With SCAN, we obtain for the neutral Al_Mo defect in MoAl5 [P6_322] (48-atom cell, Mo-rich growth conditions) (remark: doubtful: it includes the strain energy of another functional's geometry) a defect formation energy of 2.97 eV.
Calculations on the neutral O_i defect in W2MoS6 [Cm] (relative to the pure elements, supercell of 27 atoms) with DFT-PBE (remark: doubtful: it includes the strain energy of another functional's geometry) yield a defect formation energy of 2.33 eV.
Calculations on the neutral Vac_As defect in cristobalite-type BAsO4 (relative to the pure elements, supercell of 30 atoms) with DFT-PBE (remark: doubtful: it includes the strain energy of another functional's geometry) yield a defect formation energy of 8.17 eV.
Calculations on the neutral P_As defect in In3P2As [P3m1] (relative to the pure elements, supercell of 24 atoms) with MACE-MPA-0 (machine-learned potential) yield a defect formation energy of 0.00 eV.
Calculations on the neutral Sb_Cu defect (site 1 of 2) in famatinite-type Cu3SbSe4 (relative to the pure elements, supercell of 32 atoms) with DFT (r2SCAN) yield a defect formation energy of 2.09 eV.
With MACE-MPA-0 (machine-learned potential), we obtain for a neutral Ti vacancy (site 1 of 2) in Ti4MoN5 [C2/m] (30-atom cell, from the pure elements) a defect formation energy of 3.38 eV.
Calculations on the neutral Vac_O defect (site 2 of 4) in HfSnGe2O8 [Cmm2] (relative to the pure elements, supercell of 24 atoms) with DFT (LDA) (remark: doubtful: it includes the strain energy of another functional's geometry) yield a defect formation energy of 4.80 eV.
Calculations on the neutral N_i defect in hcp Al (relative to the pure elements, supercell of 36 atoms) with PBE+D3(BJ) (remark: doubtful: it includes the strain energy of another functional's geometry) yield a defect formation energy of -1.20 eV.
Calculations on the neutral Vac_As defect (site 2 of 6) in GaAlAs2 [P3m1] (relative to the pure elements, supercell of 36 atoms) with PET-OMat-S+D3(BJ) (machine-learned potential) yield a defect formation energy of 3.65 eV.
Calculations on a neutral Li interstitial in SnGeO2 [P4/nmm] (32-atom cell, from the pure elements) with rVV10 (remark: doubtful) yield a defect formation energy of 0.55 eV.
With MACE-MPA-0 (machine-learned potential), we obtain for the neutral Vac_N defect (next to 4 Nb and 2 Ti) in Ti3NbN4 [P4/mmm] (relative to the pure elements, supercell of 32 atoms) a defect formation energy of 1.21 eV.
With r²SCAN+rVV10, we obtain for the neutral Vac_W defect (next to 3 S and 3 Te) in W2SSeTe2 [P3m1] (relative to the pure elements, supercell of 24 atoms) a defect formation energy of 3.26 eV.
Calculations on a neutral Al-on-Sb antisite in AlSb [P3m1] (under +0.8% of biaxial strain in the (0001) plane, 36-atom cell, Al-rich) with PET-OMat-S (machine-learned potential) yield a defect formation energy of 1.89 eV.
Calculations on the neutral F_i defect in 2H-AlP (36-atom cell, P-rich growth conditions) with DFT-PBEsol yield a defect formation energy of -2.06 eV.
Calculations on the neutral Vac_Sc defect (site 1 of 2) in Sc2In3AlN6 [Pm] (relative to the pure elements, supercell of 24 atoms) with SevenNet-l3i5 (machine-learned potential) yield a defect formation energy of 6.74 eV.
Calculations on the neutral Si_Ge defect (next to 1 Ge and 3 Si) in Ge3Si5 [Cmm2] (32-atom cell, Ge-rich growth conditions) with SCAN (remark: doubtful: it includes the strain energy of another functional's geometry) yield a defect formation energy of -0.06 eV.
With PET-MAD-S 1.6 (machine-learned potential), we obtain for a neutral Sb vacancy in Nb6BiSb [Pm-3] (32-atom cell, from the pure elements) a defect formation energy of 4.94 eV.
With DFT (r2SCAN), we obtain for the neutral Hg_i defect in CdHg2SeTe2 [P3m1] (relative to the pure elements, supercell of 24 atoms) (remark: doubtful: it includes the strain energy of another functional's geometry) a defect formation energy of 1.64 eV.
With DFT (LDA), we obtain for a neutral Ge vacancy (next to 3 Ge and 1 Si) in Ge3Si [P3m1] (36-atom cell, Ge-rich) (remark: doubtful: it includes the strain energy of another functional's geometry) a defect formation energy of 2.70 eV.
With SevenNet-0 (machine-learned potential), we obtain for the neutral Vac_O defect (next to 2 Ir and 1 Ti) in TiIrO4 [Cmmm] (relative to the pure elements, supercell of 24 atoms) a defect formation energy of 2.69 eV.
With PET-OMat-S (machine-learned potential), we obtain for the neutral Vac_Mo defect in TiMo [Cmmm] (32-atom cell, Ti-rich growth conditions) a defect formation energy of 2.52 eV.
With r²SCAN+rVV10, we obtain for the neutral Vac_Mo defect in MoWSi4 [Cmmm] (relative to the pure elements, supercell of 36 atoms) (remark: doubtful: it includes the strain energy of another functional's geometry) a defect formation energy of 3.99 eV.
With DFT-PBE, we obtain for the neutral Vac_N defect (site 3 of 6) in InAl2N3 [P3m1] (relative to the pure elements, supercell of 36 atoms) (remark: doubtful: it includes the strain energy of another functional's geometry) a defect formation energy of 0.30 eV.
With PET-OMAD-S (machine-learned potential), we obtain for a neutral As-on-P antisite in Ga2AlPAs2 [I-4m2] (30-atom cell, from the pure elements) a defect formation energy of 0.15 eV.
Calculations on the neutral B_Re defect in hexagonal ReB2 (54-atom cell, Re-rich growth conditions) with DFT-PBEsol yield a defect formation energy of 6.48 eV.
With DFT-PBEsol, we obtain for the neutral Vac_Cd defect in Cd2SSe [P-4m2] (relative to the pure elements, supercell of 32 atoms) (remark: doubtful: it includes the strain energy of another functional's geometry) a defect formation energy of 3.77 eV.
With PET-OMat-S+D3(BJ) (machine-learned potential), we obtain for the neutral Vac_Al defect (site 2 of 4) in InGaAl4N6 [Cm] (relative to the pure elements, supercell of 36 atoms) a defect formation energy of 9.49 eV.
With SevenNet-0 (machine-learned potential), we obtain for the neutral Vac_Mn defect in MnZn [Pm-3m] (32-atom cell, Mn-rich growth conditions) a defect formation energy of 0.31 eV.
With DFT-PBE, we obtain for the neutral Hf_Nb defect in Hf3NbN4 [Pm-3m] (relative to the pure elements, supercell of 32 atoms) a defect formation energy of -1.62 eV.
Calculations on a neutral Zr vacancy in HfZrO4 [P-4m2] (24-atom cell, from the pure elements) with MACE-MPA-0 (machine-learned potential) yield a defect formation energy of 15.64 eV.
With DFT (LDA), we obtain for the neutral Pb_Bi defect (site 2 of 2) in PbBi2ZrO6 [R3] (relative to the pure elements, supercell of 30 atoms) a defect formation energy of 0.81 eV.
Calculations on the neutral Vac_Nb defect in a sheet of WNbTe4 (relative to the pure elements, supercell of 36 atoms) with DFT-PBEsol yield a defect formation energy of 2.84 eV.